tetragonal B2Ta2V(201) surface in P4/mbm; DFT (r2SCAN); surface formation energy 3.44 J/m2